Simulation summary

crystal  functional  remark  result
glassy 68.7HfO2-22.7La2O3-8.6SiO2 (mol%)  r²SCAN  a learned potential made the glass  ε(0) 21.191
amorphous Ti91Ta9 oxide  r²SCAN  a learned potential made the glass  ε(0) 32.706
amorphous Ge28Se72  r2SCAN+rVV10  a learned potential made the glass; this method failed its lab check; its conductivities tend to be low  κ_AF(300 K) 0.147 W/mK; thermal diffusivity (300 K) 0.115 mm²/s
amorphous Ta56Pb29Ti8Ge7 oxide  r2SCAN+rVV10  a learned potential made the glass  harmonic heat capacity at 500 K 0.329 J g⁻¹ K⁻¹; harmonic heat capacity at 600 K 0.340 J g⁻¹ K⁻¹
amorphous Si42Ti32Ge26 oxide  r2SCAN+rVV10  a learned potential made the glass  ρ 3.08 g/cm³
glassy As26Se46Te28  r2SCAN+rVV10  a learned potential made the glass  harmonic heat capacity at 100 K 0.205 J g⁻¹ K⁻¹; harmonic heat capacity at 150 K 0.236 J g⁻¹ K⁻¹; harmonic heat capacity at 200 K 0.250 J g⁻¹ K⁻¹; harmonic heat capacity at 250 K 0.257 J g⁻¹ K⁻¹; harmonic heat capacity at 300 K 0.262 J g⁻¹ K⁻¹; harmonic heat capacity at 400 K 0.266 J g⁻¹ K⁻¹
glassy As29Sb22Se30Te19  r2SCAN+rVV10  a learned potential made the glass  harmonic heat capacity at 100 K 0.196 J g⁻¹ K⁻¹; harmonic heat capacity at 150 K 0.226 J g⁻¹ K⁻¹; harmonic heat capacity at 200 K 0.239 J g⁻¹ K⁻¹; harmonic heat capacity at 250 K 0.245 J g⁻¹ K⁻¹; harmonic heat capacity at 300 K 0.249 J g⁻¹ K⁻¹; harmonic heat capacity at 400 K 0.253 J g⁻¹ K⁻¹
amorphous Al59Hf41 oxynitride with 18% N  r2SCAN with HSE06's shift  a learned potential made the glass  computed Tauc gap 4.366 eV; refractive index at 633 nm 1.985
amorphous Sn51Ga27Si12Zn10 oxide  r2SCAN+rVV10  a learned potential made the glass  harmonic heat capacity at 500 K 0.514 J g⁻¹ K⁻¹; harmonic heat capacity at 600 K 0.534 J g⁻¹ K⁻¹
glassy Si0.87La0.13O1.245N0.46  r²SCAN  a learned potential made the glass  per-atom formation energy -2.431 eV atom⁻¹
glassy Si11Se89  r2SCAN+rVV10  a learned potential made the glass; this method failed its lab check; its conductivities tend to be low  thermal conductivity at 100 K from Allen-Feldman theory 0.117 W/mK; thermal conductivity at 150 K from Allen-Feldman theory 0.123 W/mK; thermal conductivity at 200 K from Allen-Feldman theory 0.125 W/mK; thermal conductivity at 250 K from Allen-Feldman theory 0.126 W/mK; thermal conductivity at 400 K from Allen-Feldman theory 0.128 W/mK; thermal conductivity at 500 K from Allen-Feldman theory 0.128 W/mK
glassy Ge13P10S40Te37  r2SCAN+rVV10  a learned potential made the glass; the alloy has partly unmixed; this method failed its lab check; its conductivities tend to be low  thermal conductivity at 100 K from Allen-Feldman theory 0.124 W/mK; thermal conductivity at 150 K from Allen-Feldman theory 0.133 W/mK; thermal conductivity at 200 K from Allen-Feldman theory 0.137 W/mK; thermal conductivity at 250 K from Allen-Feldman theory 0.140 W/mK; thermal conductivity at 400 K from Allen-Feldman theory 0.143 W/mK; thermal conductivity at 500 K from Allen-Feldman theory 0.143 W/mK